Simulation summary

Y3NiCu2Al3 in P-62m, no. 189, (10-10)-oriented surface, film 6.0 angstroms in thickness by HSEsol (remark: doubtful) => density of states within about 0.2 eV of the Fermi energy 0.738 states/eV per atom
SbTeI in C2/m, no. 12, neutral Sb interstitial, pure-element reservoirs, 36-atom supercell by rVV10 => formation energy E_f 1.8 eV